An In atom (bonded to 6 O at 2.01 to 2.42 Å; 2.7 Å from the defect's centre; 2.6 Å into the amorphous InGa3Zn2O8 from the interface) at an O vacancy with added N (charge +5; 0.3 Å into the amorphous InGa3Zn2O8 from the interface) in a stack of non-crystalline HfO2 layer over a non-crystalline InGa3Zn2O8 underlayer was studied in r2SCAN ΔSCF on HSE06 geometries (remark: atoms' shifts narrowly missed their lab check; one small model of the interface; includes a wider rearrangement of the stack; atoms move off their sites), where its EB − ⟨EB⟩ for In 3d (average taken inside the amorphous InGa3Zn2O8 without the defect) equals 0.93 eV. An In atom (bonded to 7 O at 2.19 to 2.47 Å; bonded to the added O; 5.4 Å into the amorphous InGa3Zn2O8 from the other interface) at interstitial O (charge -2; 6.5 Å into the amorphous InGa3Zn2O8 from the interface) in a stack of non-crystalline Al2O3 layer over a non-crystalline InGa3Zn2O8 underlayer was studied in HSE06 ΔSCF (remark: atoms' shifts narrowly missed their lab check; one small model of the interface; includes a wider rearrangement of the stack; atoms move off their sites), where its EB(In 3d, with defect) − EB(In 3d, same atom without defect) equals -0.46 eV.